Simulation summary

B2GP-PLYP-D3(BJ)//ωB97X-D3(BJ) run on ion-pair production in the gas phase (e + AlCl₂(OH₂) → H₂O⁺ + AlCl₂⁻ + e) (remark: not checked against measurements) finished: thermochemical onset at 0 K = 11.02 eV
ωB97M-V//ωB97X-D3(BJ) run on reactant complex (RC) for the insertion reaction HfCl₄ + SiF₂ → Hf(SiClF₂)Cl₃ in the gas phase, spin-zero state (remark: not checked against measurements) finished: enthalpy at 298 K with respect to the infinitely separated reactants = -38.8 kJ mol⁻¹
B3LYP-D4/C-PCM run on the intermediate in the aqueous cleavage of the Si-Si bond of SiH3-SiH3 (a cluster model of silicon) by HF, 3 further explicit waters, etchant at 1 mol/L, associative path; at this point: adduct finished: Si–Si_LG distance (LG: leaving group) = 2.343 angstrom, interatomic distance between Si and F in the new bond = 1.923 angstrom, angle of the new bond relative to the bond to the leaving group = 93 °
transition-state theory on rev-vdW-DF2//r2SCAN+rVV10 run on bare W(110), reaction MoOCl4 → MoOCl3* + Cl* at a full inhibitor layer of butanal (bound by butanal → C4H7O* + ½ H2; 4.0 per nm²), 1.48 nm² cell, gas at 10 Pa (remark: not checked against measurements; from a constrained structure, not a true saddle; the adsorbed precursor is ionized, so this holds only at about one per cell; the inhibitors move aside, over an unknown barrier; the top may be a constrained point on the way into the layer; with estimated vibrations) finished: base-10 logarithm of the unimolecular rate constant from the adsorbed state in s⁻¹ at 400 °C = 9.5